Task: estimate the r²SCAN result for a Ga atom (neighbours O at 1.80, 1.82 and 1.84 Å; H at 1.63 Å; nearest metal Zn at 2.93 Å; 1.58 Å from the defect) at an O vacancy holding one H (charge -1; as H on metal; the missing O was bonded to 1 In and 2 Ga; nearest metals Ga at 1.6 Å, In at 2.1 Å, Ga at 2.5 Å, Zn at 3.4 Å and In at 3.5 Å) in amorphous InGaZnO4 of low density (5.53 g/cm³) (remark: such values missed their lab check; a learned potential made the glass; metals trap two of the electrons, and in HSE06 such forms are almost never as stable as charge +1; includes a lasting rearrangement of the glass).
Answer: ⁷¹Ga C_Q -15.6 MHz and quadrupolar asymmetry 0.84